optB88-vdW//rev-vdW-DF2 predicts that *Al(C₂H₅)Cl₂ → *Al(C₂H₅)Cl + *Cl on the Al/Ni-terminated NiAl(110) facet (remark: this method puts whole depositions too far uphill) has a ΔEr (each adsorbed species calculated separately) of 0.38 eV.
r2SCAN+rVV10 predicts that the reaction H* + Cl* → HCl(g) (recombinative desorption) at neighbouring atoms of two dimers in one row (Si-H and Ge-Cl) on clean Si(001)-(2×1) apart from the reaction site (2.36 nm² supercell) (remark: not checked against measurements; a state with two lone dangling bonds may have a lower, spin-polarized form) has a ΔE_rxn (separated products) of 2.15 eV.
rev-vdW-DF2 predicts that SiBrCl₂(a) → SiBrCl(a) + Cl(a) on the Si-terminated (110) face of Mo₃Si (remark: not checked against measurements) has a ΔEr (each adsorbed species calculated separately) of 0.09 eV.
r2SCAN+rVV10 gives the etch step *MoOF3 + *F → MoOF4(g) (the Mo is an adatom, and takes F from the terrace) on Mo(110) with 3.6 F/nm² on the terrace (1.12 nm² supercell) (remark: not checked against measurements; other bonds change too) a reaction energy including product desorption of 4.79 eV, an energy of reaction to the adsorbed products, desorption energy not included of 0.24 eV, an energy of the desorbed gaseous product relative to its adsorbed state of 4.56 eV and an E_des (from the most stable adsorbed form found) of 4.24 eV.
optB88-vdW//rev-vdW-DF2 predicts that cyclo[C(CH₂CH₃)(O)CHCHCHCH]* + O* → cyclo[C(CH₂CH₃)(O)CHCCHCH]* + OH* on Ir(211) (remark: not checked against measurements) has a ΔEr (each adsorbed species calculated separately) of 0.75 eV.
optB88-vdW//rev-vdW-DF2 predicts that CH₃CH₂CH₂(ads) → CH₃CH₂CH(ads) + H(ads) on Al-terminated γ-TiAl(110) (remark: not checked against measurements) has a ΔEr (each adsorbed species calculated separately) of -0.46 eV.
r2SCAN+rVV10//rev-vdW-DF2 gives the surface reaction CHNH_ads → CH_ads + NH_ads at the Al/Ir-terminated (110) surface of IrAl (remark: not checked against measurements) a ΔEr (each adsorbed species calculated separately) of 0.26 eV.
r2SCAN+rVV10 gives the reaction Cl* + H* → HCl(g) (recombinative desorption) at neighbouring atoms of two dimers in one row (Si-Cl and Si-H) on otherwise H-covered Si(001)-2×1, with one C atom just under the site (2.36 nm² cell) (remark: not checked against measurements) a ΔE_rxn (separated products) of 3.27 eV, an E_rxn, adsorbed final state, no desorption of 3.03 eV and an energy needed to release the adsorbed product into the gas phase of 0.24 eV.
rev-vdW-DF2 gives the reaction SiClF* → SiCl* + F* on Si/Ti-terminated C54-TiSi2(131) (axes a < b < c) (remark: not checked against measurements) a ΔEr (each adsorbed species calculated separately) of -0.26 eV.
r2SCAN+rVV10 predicts that the reaction Si-Si + HF → Si-F + H-Si of one molecule with one Si-Si bond in silicon-rich hydrogenated amorphous silicon nitride (SiN:H) with 13% H (modelled as Si52N56H16) (at one 2.56 Å bond picked for a low transition state, with the attacked Si bonded to 1 H, 2 N and 1 Si, and the leaving Si to 1 N and 3 Si at angles of 89°, 118° and 126° to the bond) (remark: this method missed its lab check on reaction energies; the glass is a bond-switching model) has a reaction energy relative to the gas-phase molecule and the pristine glass (negative = exothermic) of -1.09 eV.
optB88-vdW//rev-vdW-DF2 predicts that Mo(NH₃)Br* → Mo(NH₃)* + Br* on the Mo/N-terminated β-Mo₂N(001) surface (remark: this method puts whole depositions too far uphill) has a ΔEr (each adsorbed species calculated separately) of 0.05 eV.
r2SCAN+rVV10//rev-vdW-DF2 predicts that the reaction CH2C(O)CHC(CH2)O* → CH2C(O)CHC(CH)O* + H* on Ru(10-11) (remark: not checked against measurements) has a ΔEr (each adsorbed species calculated separately) of 0.07 eV.
r2SCAN+rVV10//rev-vdW-DF2 gives the dissociation of adsorbed BH₂Cl into adsorbed BH₂ and Cl on Rh(111) (remark: not checked against measurements; the slab's lower magnetic state isn't used) a ΔEr (each adsorbed species calculated separately) of -0.44 eV.
r2SCAN+rVV10//rev-vdW-DF2 predicts that SiHCl₃(a) → SiCl₃(a) + H(a) on the Si-terminated (111) face of CoSi₂ (remark: not checked against measurements) has a ΔEr (each adsorbed species calculated separately) of -1.23 eV.
r2SCAN+rVV10 gives the reaction [C2H3O2]* + MoO2Cl2 → Cl* + [C2H3O2]MoO2Cl at a full inhibitor layer of acetic acid (bound by AcOH + OH* → C2H3O2* + H2O; 0.7 per nm²) on methylated amorphous SiO₂ with 2.8 Si-CH₃/nm² and 1.4 OH/nm² (model of SiOCH) (surface cell area 1.45 nm²) (remark: not checked against measurements; one patch of a glass that a learned potential made; the slab may have a lower form) an adsorbed-product state energy with respect to the isolated reactants of -0.37 eV and a reaction energy between isolated reactants and isolated products of 0.27 eV.
optB88-vdW//r2SCAN+rVV10 predicts that the reaction MoCl5 → MoCl4* + Cl* at a full inhibitor layer of ethanol (bound by EtOH + OH* → C2H5O* + H2O; 3.4 per nm²), less one molecule per cell, on Mo native oxide, modeled as a-MoO₃ with 4.1 OH/nm² (surface cell area 1.46 nm²) (remark: not checked against measurements; one patch of a glass that a learned potential made) has an adsorbed-product state energy with respect to the isolated reactants of -1.68 eV.
optB88-vdW//rev-vdW-DF2 gives the reaction Ta(N(CH3)2)(NH)* → Ta(HN(CH3)2)N* on N-terminated ε-TaN(10-11) (remark: this method puts whole depositions too far uphill) a ΔEr (each adsorbed species calculated separately) of 0.40 eV.
r2SCAN+rVV10 predicts that the ligand transfer O* + CCl4 → O-CCl3* + Cl*, which hands Cl to a top Mg atom (originally bonded to 5 O) on clean MgO(100) slab (1.41 nm² supercell) (remark: not checked against measurements; the ligand ends on another atom) has a ΔE from the separated reactants to the product of -1.50 eV.
rev-vdW-DF2 on r2SCAN+rVV10 geometries predicts that the reaction Si-C + HCl → Si-Cl + H-C of one molecule with one Si-C bond in a-SiCN:H with 39 at.% H (modeled as Si₃₆N₂₂C₂₈H₅₄) (representative scissile bond of 1.87 Å, attacked Si center bearing 1 N and 3 C, departing C bearing 2 H and 2 Si, angled 105°, 113° and 117° from that bond) (remark: the same calculation in r2SCAN+rVV10 missed its lab check on reaction energies; the glass is a bond-switching model) has a reaction energy relative to the gas-phase molecule and the pristine glass (negative = exothermic) of -0.05 eV.
r2SCAN+rVV10//rev-vdW-DF2 predicts that the reaction MoCl2* → MoCl* + Cl* on Si-terminated hexagonal MoSi2(10-11) (remark: this method puts whole depositions too far uphill; a bond is so stretched that an adsorbate may be little more than its pieces) has a ΔEr (each adsorbed species calculated separately) of -0.36 eV.
RPBE//rev-vdW-DF2 predicts that Ta(CO)₃* dissociation to Ta(CO)₂* + CO* on TaSi₂(10-12)-Si (remark: this method puts whole depositions too far uphill) has a ΔEr (each adsorbed species calculated separately) of 0.01 eV.
rev-vdW-DF2 on r2SCAN+rVV10 geometries gives the reaction Si-N + NH3 → Si-NH2 + H-N of one molecule with one Si-N bond in amorphous SiN:H network in which H makes up 20% of the atoms (Si₄₄N₆₂H₂₆ cell) (at one 1.79 Å bond picked for a low transition state and for a low product, with the attacked Si bonded to 1 H and 3 N, and the leaving N to 1 H and 2 Si at angles of 109° and 136° to the bond) (remark: the same calculation in r2SCAN+rVV10 missed its lab check on reaction energies; the glass is a bond-switching model; includes a lasting rearrangement of the glass) a reaction energy relative to the gas-phase molecule and the pristine glass (negative = exothermic) of -0.75 eV.
r2SCAN+rVV10//rev-vdW-DF2 gives the elementary step CoO(acac)* → CoO* + acac* over the Co(0001) slab (acac: acetylacetonate) (remark: this method puts whole depositions too far uphill) a ΔEr (each adsorbed species calculated separately) of 0.21 eV.
r2SCAN+rVV10//rev-vdW-DF2 predicts that the reaction Si(CH3)2(OCH(CH2N(CH3)2)(CH3))* → Si(CH3)(OCH(CH2N(CH3)2)(CH3))* + CH3* on Cu(111) (remark: not checked against measurements) has a ΔEr (each adsorbed species calculated separately) of 0.67 eV.